| crystal | space group | theory | electronic density of states near the Fermi level (within about 0.2 eV) [states/eV per atom] | mean Fermi speed [10⁵ m/s] | spin polarization near EF [%] | maximum local spin moment [Bohr magnetons] |
|---|---|---|---|---|---|---|
| HoTlSe2 | R-3m, #166 | WC | 4.161 | 0.297 | -98.04 | 3.701 |